Computed values

## amorphous Al2O3 with 7.2 F per nm², surface Al atom (bonded to F and 2 O, and to C of the adsorbate; 1.0 Å below the adsorbate-free surface's top heavy atom) beside intact adsorbed MgCp2, coverage 0.90 per nm²
r2SCAN ΔSCF on r2SCAN+rVV10 geometries results
remark: its lab check passed, but had no case like this; one small patch, and a learned potential made the glass; the surface is metastable, as it has a lower form; partly dissociated, with a bond stretched by over 18%; its calibration, in a metal, may not carry over; a bond of the surface opens
core-level Al 2p3/2 binding energy (from the vacuum level of the adsorbate-free surface, calibrated to one measured line): 81.01 eV

## clean Al(111), surface Al atom (bonded to 6 Al, and to N of the adsorbate; 0.4 Å above the adsorbate-free surface's top heavy atom; one of 3 alike) beside reacted Sn(NMe2)4 (split into C6H18N3Sn (on Al) and C2H6N (on Al)), coverage 0.91 × 10¹⁴ cm⁻²
r2SCAN ΔSCF on r2SCAN+rVV10 geometries results
remark: its lab check passed, but had no case like this; other products may be lower
core-level Al 2p3/2 binding energy (from the Fermi level, calibrated to one measured line): 72.83 eV
core-level Al 2p3/2 binding-energy shift (relative to the substrate's own line): 0.18 eV
initial-state part of the Al 2p3/2 shift (relative to the substrate's own line): 0.09 eV
final-state (screening) part of the Al 2p3/2 shift (relative to the substrate's own line): 0.09 eV

## clean (10-10) surface of AlN, surface Al atom (bonded to 3 N, and to C of the adsorbate; 0.2 Å above the adsorbate-free surface's top heavy atom) beside reacted SiMe3(NHSiMe3) (split into C5H16NSi2 (on Al and N) and CH3 (on Al)), coverage 0.59 × 10¹⁴ cm⁻²
r2SCAN ΔSCF on r2SCAN+rVV10 geometries results
remark: its lab check passed, but had no case like this; its calibration, in a metal, may not carry over; other products may be lower
core-level Al 2p3/2 binding energy (from the vacuum level of the adsorbate-free surface, calibrated to one measured line): 77.88 eV